4-monolayer-thick WS2 film stacked AbA/BcB/AbA/BcB from bottom to top, sites lettered from the bottom, anions in capitals, doped by two symmetric gates, carriers at 300 K, atoms held fixed
functional: r2SCAN+rVV10
remark: not checked against measurements
fraction of holes in layer 1 from the bottom at p = 3×10¹³ cm⁻²: 0.17
fraction of holes in layer 2 from the bottom at p = 3×10¹³ cm⁻²: 0.34
fraction of holes in layer 3 from the bottom at p = 3×10¹³ cm⁻²: 0.30
fraction of holes in layer 4 from the bottom at p = 3×10¹³ cm⁻²: 0.19
fraction of holes in layer 1 from the bottom at p = 1×10¹³ cm⁻²: 0.12
fraction of holes in layer 2 from the bottom at p = 1×10¹³ cm⁻²: 0.40

bilayer ZrSe2 (antiparallel, AbC AcB stacking), sites lettered from the bottom, anions in capitals, doped by two symmetric gates, carriers at 300 K, atoms held fixed
functional: DFT-LDA
remark: not checked against measurements
fraction of holes in layer 1 from the bottom at p = 3×10¹³ cm⁻²: 0.61
fraction of holes in layer 2 from the bottom at p = 3×10¹³ cm⁻²: 0.39
fraction of holes in layer 1 from the bottom at p = 1×10¹³ cm⁻²: 0.71
fraction of holes in layer 2 from the bottom at p = 1×10¹³ cm⁻²: 0.29
fraction of holes in layer 1 from the bottom at p = 0.3×10¹³ cm⁻²: 0.77
fraction of holes in layer 2 from the bottom at p = 0.3×10¹³ cm⁻²: 0.23

4-layer-thick MoS2 sheet with an AbA-BcB-CaC-AbA stacking arrangement, sites lettered from the bottom, anions in capitals, doped by two symmetric gates, carriers at 300 K, atoms held fixed
functional: rev-vdW-DF2 with spin-orbit coupling
remark: not checked against measurements
fraction of holes in layer 1 from the bottom at p = 3×10¹³ cm⁻²: 0.11
fraction of holes in layer 2 from the bottom at p = 3×10¹³ cm⁻²: 0.28
fraction of holes in layer 3 from the bottom at p = 3×10¹³ cm⁻²: 0.38
fraction of holes in layer 4 from the bottom at p = 3×10¹³ cm⁻²: 0.23
fraction of holes in layer 1 from the bottom at p = 1×10¹³ cm⁻²: 0.05
fraction of holes in layer 2 from the bottom at p = 1×10¹³ cm⁻²: 0.28

a parallel bilayer of InSe in AbbA BccB stacking, sites lettered from the bottom, anions in capitals, doped by two symmetric gates, carriers at 300 K, atoms held fixed
functional: r2SCAN+rVV10
remark: not checked against measurements
fraction of holes in layer 1 from the bottom at p = 3×10¹³ cm⁻²: 0.50
fraction of holes in layer 2 from the bottom at p = 3×10¹³ cm⁻²: 0.50
fraction of holes in layer 1 from the bottom at p = 1×10¹³ cm⁻²: 0.50
fraction of holes in layer 2 from the bottom at p = 1×10¹³ cm⁻²: 0.50
fraction of holes in layer 1 from the bottom at p = 0.3×10¹³ cm⁻²: 0.50
fraction of holes in layer 2 from the bottom at p = 0.3×10¹³ cm⁻²: 0.50

a 4-layer stack of BN in Ab Bc Ca Ab stacking, sites lettered from the bottom, anions in capitals, doped by two symmetric gates, carriers at 300 K, atoms held fixed
functional: rev-vdW-DF2
remark: not checked against measurements
fraction of holes in layer 1 from the bottom at p = 3×10¹³ cm⁻²: 0.59
fraction of holes in layer 2 from the bottom at p = 3×10¹³ cm⁻²: 0.13
fraction of holes in layer 3 from the bottom at p = 3×10¹³ cm⁻²: 0.08
fraction of holes in layer 4 from the bottom at p = 3×10¹³ cm⁻²: 0.20
fraction of holes in layer 1 from the bottom at p = 1×10¹³ cm⁻²: 0.80
fraction of holes in layer 2 from the bottom at p = 1×10¹³ cm⁻²: 0.15